Computed values

| Compound | Space group | Method | Energy of formation [eV/atom] |
|---|---|---|---|
| CaYB2O6 | R-3 | MACE-MPA-0 (machine-learned potential) | -2.91 |